With HSE06 hybrid DFT, we obtain for Sr2Ag2HfSe5 (space group C2/m) a calculated band gap Eg of 1.05 eV.